compound	case	method	remark	result
W(110) (clean surface)	ordered monolayer of the phosphonic acid C12H27O3P (R-PO(OH)2 → RPO3H* + ½ H2, R = dodecyl), 4.72 molecules/nm², 1 per cell	r2SCAN+rVV10 on rev-vdW-DF2 geometries	not checked against measurements	reaction energy per molecule (from the uncoated surface and the gas, negative if favourable) -4.05 eV; work function of the uncoated surface 5.02 eV
Si(100)-(2×1), with one H on each dimer atom	ordered monolayer of the alkene C12H7F17 (Si-H* + R-CH=CH2 → Si-CH2CH2R*, R = 1H,1H,2H,2H-perfluorodecyl), 3.38 molecules per nm², 2 per cell	BEEF-vdW on rev-vdW-DF2 geometries	not checked against measurements	reaction energy per molecule (from the uncoated surface and the gas, negative if favourable) -2.15 eV
Cu(111) (clean surface)	ordered monolayer of the phosphonic acid C8H19O3P (R-PO(OH)2 → RPO3H* + ½ H2, R = octyl), 5.21 molecules/nm², 2 per cell	r2SCAN+rVV10 on rev-vdW-DF2 geometries	not checked against measurements	reaction energy per molecule (from the uncoated surface and the gas, negative if favourable) -2.19 eV; work function of the uncoated surface 4.95 eV
pristine m-WO3(001)	ordered monolayer of the thiol C12H26S (R-SH → RS* + H*, R = dodecyl, H* on a surface anion), 3.69 molecules/nm², 2 per cell	r2SCAN+rVV10 on rev-vdW-DF2 geometries	not checked against measurements; protons moved, so the layer isn't quite the equation's product	reaction energy per molecule (from the uncoated surface and the gas, negative if favourable) -1.90 eV
Mo(110) (clean surface)	ordered monolayer of the sulfonic acid C12H26O3S (R-SO3H → RSO3* + ½ H2, R = dodecyl), 4.09 molecules/nm², 2 per cell	optB88-vdW on rev-vdW-DF2 geometries	not checked against measurements	reaction energy per molecule (from the uncoated surface and the gas, negative if favourable) -3.93 eV
pristine m-HfO2(001)	ordered monolayer of the amine C6H7N (R-NH2 → RNH2*, R = phenyl), 2.53 molecules/nm², 2 per cell	BEEF-vdW on rev-vdW-DF2 geometries	not checked against measurements; includes a rearrangement of the surface	reaction energy per molecule (from the uncoated surface and the gas, negative if favourable) -1.38 eV
α-Al2O3(0001) (hydroxylated, 15.3 μ-OH/nm²)	ordered monolayer of the silanetriol C4H12O3Si (O-H* + R-Si(OH)3 → O-Si(OH)2R* + H2O, R = butyl), 3.41 molecules/nm², 2 per cell	r2SCAN+rVV10 on rev-vdW-DF2 geometries	not checked against measurements; the silanes aren't cross-linked	reaction energy per molecule (from the uncoated surface and the gas, negative if favourable) -0.77 eV
TiO2 (anatase, (101) surface, no adsorbates)	ordered monolayer of the carboxylic acid C5H10O2 (R-COOH → RCOO* + H*, R = butyl, H* on a surface anion), 5.17 molecules/nm², 2 per cell	r2SCAN+rVV10 on rev-vdW-DF2 geometries	not checked against measurements; protons moved, so the layer isn't quite the equation's product	reaction energy per molecule (from the uncoated surface and the gas, negative if favourable) -1.63 eV
Ir(111) (clean surface)	ordered monolayer of the thiol C4H10S (R-SH → RS* + ½ H2, R = butyl), 5.24 molecules/nm², 1 per cell	r2SCAN+rVV10 on rev-vdW-DF2 geometries	not checked against measurements; a thicker slab probably binds a little more strongly	reaction energy per molecule (from the uncoated surface and the gas, negative if favourable) -2.01 eV
Co(0001) (clean surface)	ordered monolayer of the alkyne C6H10 (R-C≡CH → RCC* + ½ H2, R = butyl), 4.76 molecules/nm², 1 per cell	BEEF-vdW on rev-vdW-DF2 geometries	not checked against measurements	reaction energy per molecule (from the uncoated surface and the gas, negative if favourable) -1.54 eV; work function of the uncoated surface 5.13 eV
Ru(0001) (clean surface)	ordered monolayer of the alcohol C12H26O (R-OH → RO* + ½ H2, R = dodecyl), 3.97 molecules/nm², 1 per cell	BEEF-vdW on rev-vdW-DF2 geometries	not checked against measurements	reaction energy per molecule (from the uncoated surface and the gas, negative if favourable) -1.27 eV; work function of the uncoated surface 5.23 eV